{"formula": "MgScGaSnN4", "sg": "Pm", "xc": "PBEsol", "mean distance from the Sc site to its 4 nearest neighbours [Å]": 2.091}
{"formula": "ScGa2Al3N6", "sg": "Cm", "xc": "PBE", "mean distance from the Sc site to its 4 nearest neighbours [Å]": 2.066}
{"formula": "CdScS2Cl", "sg": "P2/m", "xc": "r2SCAN", "mean distance from the Sc site to its 4 nearest neighbours [Å]": 2.517}
{"formula": "ScGa2BN4", "sg": "Pm", "xc": "PBE", "mean distance from the Sc site to its 4 nearest neighbours [Å]": 2.045}
{"formula": "ScGa5N6", "sg": "Cm", "xc": "PBEsol", "mean distance from the Sc site to its 4 nearest neighbours [Å]": 2.053}
{"formula": "LaScO3", "sg": "C2/m", "xc": "PBE", "mean distance from the Sc site to its 4 nearest neighbours [Å]": 2.072}
{"formula": "Ca3Sc2N4", "sg": "C2/c", "xc": "PBE", "mean distance from the Sc site to its 4 nearest neighbours [Å]": 2.136}
{"formula": "MgScTe2I", "sg": "P2/m", "xc": "PBEsol", "mean distance from the Sc site to its 4 nearest neighbours [Å]": 2.960}
{"formula": "ScAlGa2O6", "sg": "Cm", "xc": "r2SCAN", "mean distance from the Sc site to its 4 nearest neighbours [Å]": 2.005}
{"formula": "GaSc2BN4", "sg": "Pm", "xc": "PBEsol", "mean distance from the Sc site to its 4 nearest neighbours [Å]": 2.170}
{"formula": "Sc2AlGaN4", "sg": "Pm", "xc": "PBE", "mean distance from the Sc site to its 4 nearest neighbours [Å]": 2.087}
{"formula": "Sc2AlN3", "sg": "Cm", "xc": "PBEsol", "mean distance from the Sc site to its 4 nearest neighbours [Å]": 2.105}
{"formula": "InScAlN3", "sg": "P21", "xc": "PBEsol", "mean distance from the Sc site to its 4 nearest neighbours [Å]": 2.096}
{"formula": "ScGa4AlN6", "sg": "Cm", "xc": "PBE", "mean distance from the Sc site to its 4 nearest neighbours [Å]": 2.094}
{"formula": "Sc3GaN4", "sg": "Pm", "xc": "PBE", "mean distance from the Sc site to its 4 nearest neighbours [Å]": 2.151}